First-principles data

NbSe2IBr (P-1), sheet, 1 layer by rVV10 → heat of formation -0.73 eV per atom
PtRb2H6 (Fm-3m) by HSE06 hybrid DFT → calculated widest band gap in the vicinity of the Fermi level 5.116 eV, calculated gap between the highest occupied and lowest unoccupied levels 5.116 eV
MgKSbCl6 (P312), Ge substitutional on Sb, 16.7% Ge substitution by AM05 → net spin magnetisation per cell 1 μ_B, maximum spin magnetic moment on a single atom 0.278 μ_B
PdAu14In (Amm2), neutral Au vacancy (site 4 of 7), 32-atom cell by AM05 → mean density of states in a window of roughly ±0.4 eV centred on EF 0.285 states/eV per atom
SrCsBr3 (R3c), (11-20) facet, 12.5-Å-thick slab by DFT (PBEsol) → E_vac − E_CBM 2.41 eV
Ni2Ru4VTi (Cmmm) by r2SCAN meta-GGA → ρ 10.03 g cm⁻³, ⟨dNN⟩ 2.583 Å, average bond length from V to its 12 closest atoms 2.615 Å, average bond length from Ti to its 12 closest atoms 2.644 Å
beta-TiAl2O5 (Cmcm), Cr substitutional on Al, 12.5% Cr substitution by HSE06 hybrid DFT → calculated widest band gap in the vicinity of the Fermi level 3.887 eV, calculated gap between the highest occupied and lowest unoccupied levels 3.887 eV, net spin magnetisation per cell 3 μ_B, maximum spin magnetic moment on a single atom 2.531 μ_B
W2SeTe3 (P21/m) by GW (G0W0@PBEsol) → calculated band gap 1.07 eV
Cu4ZrS4 (I-42m) by MS0 (remark: doubtful: it includes the strain energy of another functional's geometry) → heat of formation -0.58 eV per atom
Cu2Ni9Cr (P4/mmm), neutral antisite Cu on the Ni sublattice (site 1 of 4), 48-atom supercell, referenced to the pure elements by DFT (PBEsol) → energy of formation 0.39 eV
BaCoGe (P4/nmm), (101) surface, 14.8 Å film by DFT (PBEsol) → calculated band gap 0.00 eV
SnCa2O4 (Pbam) by PBEsol+D3(BJ) → calculated band gap 2.89 eV [measured: band gap = 5.05 eV]
CoRb3H6 (Fm-3m) by DFT (PBEsol) → Poisson's ratio from the Hill-averaged bulk and shear moduli 0.245, longitudinal wave speed cL in a polycrystal 3.608 km s⁻¹, transverse elastic wave velocity in the polycrystal 2.096 km s⁻¹, θD from the mean sound velocity 281.3 K
GaAuSe2 (Pna21), (010) facet, 12.8-Å-thick slab by HSE06 hybrid DFT → ⟨dNN⟩ 2.415 Å, slab thickness d between the centres of the outermost atoms 12.54 Å, shortest interatomic distance 2.372 Å
Fe6Nb7 μ phase, (10-11) facet, 8.4-Å-thick slab by r2SCAN meta-GGA → surface energy γ 2.66 J/m^2
AuNiSb (F-43m), (110) surface, 8.5 Å film by r2SCAN+rVV10 → electron work function 4.84 eV
Cd2ZnBe2SSe4 (Cm) by DFT (PBEsol) → heat of formation -0.65 eV per atom
VMoW2O8 (Cmm2), (010) facet, 3.4-Å-thick slab by DFT (PBEsol) (remark: doubtful) → electron work function 5.25 eV
PtSr2NSb (P4/mmm) by DFT-LDA → mean density of states in a window of roughly ±0.4 eV centred on EF 0.310 states/eV per atom
Sn2InSbTe5 (P21) by rVV10 (remark: doubtful) → electron effective mass m* 0.31 m_0
NaCsTe (P4/nmm), (100) facet, 13.1-Å-thick slab by DFT-LDA → ionization energy 3.99 eV
Ba2PbF6 (Immm), (001) surface, 6.4 Å film by HISS → calculated band gap 6.24 eV
Sn2Ni4LuLa3 (Amm2) by MS0 (remark: doubtful: it includes the strain energy of another functional's geometry) → heat of formation -0.52 eV per atom
Mn2Ga2Si (P-3m1), (0001) surface, 5.0 Å film by DFT (PBEsol) (remark: doubtful) → mean density of states in a window of roughly ±0.2 eV centred on EF 0.906 states/eV per atom, spin polarisation in the vicinity of the Fermi level -50.91 %